(2×1)-reconstructed Si(001) slab with the remaining surface sites capped by H atoms, reaction F* + H* → HF(g) (recombinative desorption) at the two atoms of one dimer (Si-F and Ge-H), A_cell = 2.36 nm²
functional: r2SCAN+rVV10
change in outward dipole moment per cell from the initial surface to the transition state: 0.12 e Å
transition-state Hirshfeld charge of the reacting silicon atom: 0.13 e
transition-state Hirshfeld charge of the reacting germanium atom: -0.10 e
transition-state Hirshfeld charge of the reacting fluorine atom: -0.09 e
transition-state Hirshfeld charge of the reacting hydrogen atom: 0.11 e
Δμ⊥ per cell after the step vs. the surface before it (positive outward, any gas product removed): 0.06 e Å

Pbcn HfO2 (010) slab in vacuum (4 cation layers), orientation given in the axes of a 4.9 × 5.7 × 5.2 Å cell, both faces clean
functional: r2SCAN+rVV10
remark: this method missed its lab check
cation interlayer relaxation Δd_1,2 vs. bulk (counted from the surface inward, top and bottom averaged): -2.4 %
cation interlayer relaxation Δd_2,3 vs. bulk (counted from the surface inward, top and bottom averaged): -1.0 %